Computed values

## 3C-SiC, nickel at an interstitial site (Ni_{i}), net charge: +1, unpaired electrons: 1
HSE results
on-site IFC of Ni (softest axis): 12.1 eV/Å²
on-site IFC of Ni (intermediate axis): 15.7 eV/Å²
maximum principal value of the onsite force-constant tensor Φ_ii of the nickel atom: 19.4 eV/Å²

## B4 ZnO, nickel at an interstitial site (Ni_{i}), q = +2, spin state 2S = 2
HSE results
on-site IFC of Ni (softest axis): 10.4 eV/Å²
on-site IFC of Ni (intermediate axis): 14.3 eV/Å²
maximum principal value of the onsite force-constant tensor Φ_ii of the nickel atom: 14.3 eV/Å²